Simulation summary

* Sr3Ca3Pt3Ag2Au (C2), +2.4% biaxial strain in the (100) plane: r²SCAN+SOC volume 27.1 Å³ per atom
* cubic ScPdCuSn (F-43m, No. 216): r2SCAN volume 16.9 Å³ per atom
* Na3SbS2Se2 (Fmm2): PBEsol electron effective mass 0.67 electron masses
* tetragonal BeCu2PbTe4 (I-4, No. 82): r2SCAN density of states within about 0.2 eV of the Fermi level 0.253 states/eV per atom
* rhombohedral K2LiYI6 (R3, No. 146): PET-MAD-S 1.6 (machine-learned potential) shear modulus (Hill average) 3.63 GPa, Young's modulus (Hill average) 10.03 GPa, elastic constant C11 23.07 GPa, elastic constant C12 14.88 GPa, elastic constant C13 8.83 GPa, elastic constant C33 17.26 GPa
* rhombohedral HfTiCN (R3m, No. 160), at 7.5 gigapascals: r²SCAN+SOC density of states within about 0.2 eV of the Fermi level 0.282 states/eV per atom
* Si2GeC (Cm): LDA formation energy 0.32 eV per atom
* tetragonal BaZn2InSn (I-4m2, No. 119): PET-MAD-S 1.6 (machine-learned potential) (remark: without LO-TO splitting) highest zone-center phonon 177 cm⁻¹
* rhombohedral In4Al3P4As3 (R3m, No. 160): HSEsol+SOC calculated smallest direct gap 1.344 eV
* monoclinic CoPt2Ni (P2/m, No. 10), +1.2% isotropic strain within the (001) plane: WC density of states within about 0.2 eV of the Fermi level 1.313 states/eV per atom, mean Fermi velocity 2.853 10⁵ m/s, spin polarisation near the Fermi level -70.06 %, largest spin moment on one atom 1.963 μB
* orthorhombic Sr2LiSi (Amm2, No. 38): PBEsol calculated band gap 0.00 eV
* triclinic CsRbHOCl (P1, No. 1): PBEsol (remark: without LO-TO splitting) highest zone-center phonon 3645 cm⁻¹
* tetragonal Pt5Au (P4/mmm, No. 123), -1.2% isotropic strain within the (001) plane: optB88-vdW (remark: doubtful) energy relative to the unstrained cell 2.529 meV/atom
* rhombohedral La2Rh (R-3m, No. 166), -0.8% isotropic strain within the (0001) plane: PBEsol (remark: doubtful: it relaxed to a cell whose proportions differ from the given one's by over 8%) density of states within about 0.2 eV of the Fermi level 1.068 states/eV per atom, mean Fermi velocity 3.689 10⁵ m/s, energy relative to the unstrained cell 0.547 meV/atom, mean in-plane stress, positive in tension -0.329 GPa
* Mg2SnSiN4 (I-42m), -1.5% uniaxial strain along [100]: PET-OMat-S+D3(BJ) (machine-learned potential) volume 12.1 Å³ per atom
* trigonal Ga2Al4AsSb5 (P3m1, No. 156): r2SCAN formation energy -0.29 eV per atom
* Hg2Zn4S3Se3 (P3m1), -2% uniaxial strain along [0001]: r2SCAN lowest optical phonon at the zone centre (negative if imaginary) 18.99 cm⁻¹
* BaSrCu2Zn2 (P-3m1): PET-OMAD-S (machine-learned potential) elastic constant C44 13.91 GPa, Poisson's ratio (Hill average) 0.332, longitudinal speed of sound in a polycrystal 3.365 km/s, transverse speed of sound in a polycrystal 1.686 km/s, elastic Debye temperature 195.0 K
* VTiMo2Te8 (Pmm2): rVV10 lowest optical phonon at the zone centre (negative if imaginary) 20.98 cm⁻¹
* hexagonal Hf4GaPC2 (P-6m2, No. 187): PBEsol (remark: without LO-TO splitting) highest zone-center phonon 570 cm⁻¹
* rhombohedral ordered Cs0.8K0.2H (R-3m, No. 166): PBEsol static dielectric constant 9.7
* HfZrTiS6 (Cm): r²SCAN+D3(BJ) density 4.390 g/cm³, mean distance to the nearest neighbour 2.480 Å, lattice constant a 13.16 Å, lattice constant b 3.577 Å, lattice constant c 8.492 Å, β of the conventional cell 105.2 °
* tetragonal ordered MnIn0.5Al0.5 (P4/mmm, No. 123): AM05 calculated band gap 0.00 eV
* tetragonal Sr2ScSbO6 (I4/m, No. 87), -0.8% isotropic strain within the (110) plane: r2SCAN calculated smallest direct gap 4.589 eV
* monoclinic Li3TaSe3S (Cm, No. 8): HSE06 calculated band gap 3.14 eV
* hexagonal SrPt2Hg3 (P6/mmm, No. 191), applied [0001]–[11-20] shear of +3.38%: MACE-MPA-0 (machine-learned potential) energy relative to the unstrained cell 2.492 meV/atom, shear stress 1.002 GPa
* tetragonal Nb3TiCN3 (P4mm, No. 99): PBEsol density of states within about 0.2 eV of the Fermi level 0.437 states/eV per atom, shear modulus (Hill average) 178.4 GPa, Young's modulus (Hill average) 451.5 GPa, elastic constant C11 558.1 GPa, elastic constant C12 282.1 GPa, elastic constant C13 126.7 GPa
* tetragonal Sc3ZrCu2 (P4/mmm, No. 123): PET-OMat-S (machine-learned potential) bulk modulus 78 GPa
* tetragonal V2Te (P4/nmm, No. 129): vdW-DF3-opt1 lowest optical phonon at the zone centre (negative if imaginary) 30.15 cm⁻¹
* cubic Zn2Ge (Fm-3m, No. 225): PBEsol volume 17.5 Å³ per atom
* hexagonal Hf2Al (P-62m, No. 189): PBEsol (remark: without LO-TO splitting) highest zone-center phonon 324 cm⁻¹
* hexagonal CsNaSe (P-6m2, No. 187), lattice fixed to that of CsNaS: LDA calculated band gap 1.66 eV